Calculated properties

Compound; Space group; System; Method; Remark; Result
ALD surface step NiCl2* + Si* → NiCl* + SiCl* on the Ni-terminated δ-Ni2Si(100) slab (b < a < c convention); -; -; RPBE//rev-vdW-DF2; "this method puts whole depositions too far uphill; the surface itself rearranges"; ΔE of reaction with adsorbates at infinite separation -0.15 eV
α-SnO; P4/nmm; P on Sn's site, with the pure elements as reservoirs; rev-vdW-DF2 with HSE06 band edges; "an unsure finite-size correction; not checked against measurements"; "defect formation energy at mid-gap 0.92 eV; most stable charge state with the Fermi level at midgap 1 e"
InGaZnO4; No. 10; Li_Zn center, cation-ordered structure, total magnetic moment 1 μB for q = 0 and 0 μB for q = -1; DD-r2SCAN + one-dimensional multiphonon theory with HSE06 coupling; "from an extrapolated curve; other routes probably dominate; near or past the s-wave limit, so it only shows fast capture; such values missed their lab check badly, and real capture can be far faster"; σ_p (direct multiphonon, 300 K, q = -1) 2.8e-14 cm²
AlN(0001), with three F for every four top Al atoms; -; reaction AlCl* + F* + HCl(g) → AlCl2* + HF(g) at a top Al atom (originally bonded to 3 N and 3 F), in-plane supercell area: 1.33 nm2; RPBE//r2SCAN+rVV10; "not checked against measurements; the polar slab has an unscreened field"; ΔE of ligand uptake 0.07 eV
gas-phase dissociative ionization e⁻ + Hf(NH2)3(NMe2) → Hf(NH2)3 + NMe2⁺ + 2 e⁻; -; -; PBE0-D3(BJ)//ωB97X-D3(BJ); "not checked against measurements; a ground state's spin is unsure; the ion is taken intact, though it has a lower isomer"; thermodynamic threshold (T = 0 K) 12.56 eV
amorphous In-Ga-Zn-O (In:Ga:Zn = 5:1:6); -; "O atom (bonded to 4 In; 2.60 Å from the defect) at an O vacancy holding one H (charge +1; as H on metal; the missing O was bonded to 4 In; nearest metals In at 1.9 Å, In at 2.3 Å, In at 2.3 Å, In at 2.4 Å and In at 3.8 Å)"; HSE06 on r2SCAN geometries; "such values missed their lab check; a learned potential made the glass"; nuclear quadrupole coupling constant C_Q of ¹⁷O 3.06 MHz
Mg-Ti co-doped h-BN-like AlN (16.7% Mg, 16.7% Ti of cation sites), constrained to be planar; -; no applied stress, one SQS realization with cell contents Al32Mg8Ti8N48; HSE06 on r2SCAN+rVV10 geometries; this method missed its lab check; theoretical band gap E_g (counting any defect levels) 1.68 eV
monoclinic (P21/c) ZrO2 with La on 12.5% of the cation sites and compensating vacancies on 3.12% of the O sites, with the dopants filling adjacent cation planes in turn, normal to the polar phase's b axis; -; stress-free, Zr28La4O62 cell; PBEsol; -; "mean static dielectric constant at fixed strain 22.6; smallest principal value of ε_r^S (static) 19.8; intermediate principal low-frequency dielectric constant at constant strain, ionic plus electronic 23.3; largest eigenvalue of the static dielectric tensor at fixed strain 24.7"